Simulation summary

Task: estimate the GAM result for a neutral vacancy on the Sn sublattice in C1 Ge14 Sn1 [P3m1] (64-atom simulation cell, with respect to the elemental phases) (remark: doubtful: it includes the strain energy of another functional's geometry).
Answer: formation energy 0.15 eV

Task: estimate the PBEsol result for a neutral vacancy on the F sublattice (site 3 of 3) in Cu1 F5 Zn1 [C2/c] (28-atom simulation cell, with respect to the elemental phases) (remark: not the ground state).
Answer: formation energy 1.40 eV

Q: What does r2SCAN+SOC give for a neutral vacancy on the Nb sublattice in Mo6 Nb1 W1 [P4/mmm] (32-atom simulation cell, with respect to the elemental phases)?
A: The formation energy is 3.93 eV.

Task: estimate the HSE06 result for a neutral Sr antisite on the La site in La1 O6 Sr1 Ti2 [Pmn2₁] (40-atom simulation cell, with respect to the elemental phases) (remark: doubtful: it includes the strain energy of another functional's geometry).
Answer: formation energy 0.04 eV

Task: estimate the r2SCAN+rVV10 result for a neutral O vacancy in PbVAsO6 [P312] (27-atom cell, from the pure elements).
Answer: formation energy 2.24 eV

Task: estimate the SOGGA result for a neutral vanadium antisite on the Zr site (site 2 of 2) in Hf3 N8 V1 Zr4 [R-3m] (32-atom simulation cell, with respect to the elemental phases) (remark: doubtful: it includes the strain energy of another functional's geometry).
Answer: formation energy 2.27 eV

Q: What does optB86b-vdW give for a neutral Hf-on-Ni antisite in HfZrNi4 [F-43m] (24-atom cell, from the pure elements) (remark: doubtful: it includes the strain energy of another functional's geometry)?
A: The formation energy is 0.95 eV.

Q: What does PBEsol give for a neutral Mo vacancy in Nb3W3Mo2 [R-3m] (32-atom cell, from the pure elements)?
A: The formation energy is 4.07 eV.

Task: estimate the PET-OMat-S (machine-learned potential) result for a neutral vacancy on the Te sublattice (next to 2 Hf and 1 Zr) in a sheet of Hf1 S2 Te2 Zr1 (36-atom simulation cell, with respect to the elemental phases).
Answer: formation energy 1.75 eV

Task: estimate the PBEsol result for a neutral vacancy on the Zr sublattice (11-fold site) in Sb2 Zn1 Zr6 [P31m] (27-atom simulation cell, with respect to the elemental phases).
Answer: formation energy 3.22 eV

Task: estimate the PBEsol result for a neutral vacancy on the Co sublattice in Co1 Fe3 [I4/mmm] (32-atom host supercell, Fe-rich regime).
Answer: formation energy 2.27 eV

Q: What does HSE06 give for a neutral vacancy on the Se sublattice (site 2 of 2) in P1 S3 Se4 Y8 [R-3m] (32-atom simulation cell, with respect to the elemental phases) (remark: doubtful: it includes the strain energy of another functional's geometry)?
A: The formation energy is 4.12 eV.

Task: estimate the MS0 result for a neutral vacancy on the Se sublattice in Cd3 S2 Se1 [P6₃mc] (36-atom simulation cell, with respect to the elemental phases) (remark: doubtful: it includes the strain energy of another functional's geometry).
Answer: formation energy 2.74 eV

Task: estimate the SevenNet-l3i5 (machine-learned potential) result for a neutral P vacancy (site 2 of 8) in GaAl7P8 [P3m1] (48-atom cell, from the pure elements).
Answer: formation energy 3.69 eV

Task: estimate the PET-OMat-S (machine-learned potential) result for a neutral Ar interstitial defect in F6 Na1 Pt1 Rb1 [P312] (27-atom simulation cell, with respect to the elemental phases).
Answer: formation energy 0.89 eV

Q: What does SevenNet-0 (machine-learned potential) give for a neutral Y vacancy (site 2 of 2) in Y6As5S [C2/m] (36-atom cell, from the pure elements)?
A: The formation energy is 3.78 eV.

Q: What does r2SCAN give for the neutral Zr self-interstitial in C3 Mo2 Zr2 [R3m] (28-atom simulation cell, with respect to the elemental phases)?
A: The formation energy is 4.00 eV.

Q: What does r2SCAN give for a neutral Sb vacancy (site 4 of 4) in Ga7PAs2Sb4 [Imm2] (28-atom cell, from the pure elements)?
A: The formation energy is 2.86 eV.

Task: estimate the optPBE-vdW result for a neutral vacancy on the Cs sublattice in Cs1 Ga1 P1 [Immm] (30-atom simulation cell, with respect to the elemental phases) (remark: doubtful: it includes the strain energy of another functional's geometry).
Answer: formation energy 1.82 eV

Task: estimate the PET-MAD-S 1.6 (machine-learned potential) result for a neutral vacancy on the Ba sublattice (site 1 of 2) in Ba6 Pd1 Rh1 [C2/m] (32-atom simulation cell, with respect to the elemental phases).
Answer: formation energy 1.61 eV

Q: What does LDA give for a neutral Hf-on-Sb antisite in HfTiSb [P4/nmm] (24-atom cell, from the pure elements) (remark: doubtful: it includes the strain energy of another functional's geometry)?
A: The formation energy is 3.41 eV.

Task: estimate the HSE06 result for a neutral Al antisite on the Ru site (next to 4 Al, 9 Cu and 1 Ru) in Al3 Cu7 Ru2 [P3m1] (36-atom simulation cell, with respect to the elemental phases) (remark: doubtful: it includes the strain energy of another functional's geometry).
Answer: formation energy -1.30 eV

Q: What does HSE06 give for a neutral Zr antisite on the Pd site (site 5 of 5) in Au1 Pd14 Zr1 [P4/mmm] (32-atom simulation cell, with respect to the elemental phases) (remark: doubtful: it includes the strain energy of another functional's geometry)?
A: The formation energy is -3.86 eV.

Task: estimate the PET-OMAD-S+D3(BJ) (machine-learned potential) result for a neutral vacancy on the Li sublattice in Ag3 Br4 Li1 [I-42m] (32-atom simulation cell, with respect to the elemental phases).
Answer: formation energy 2.95 eV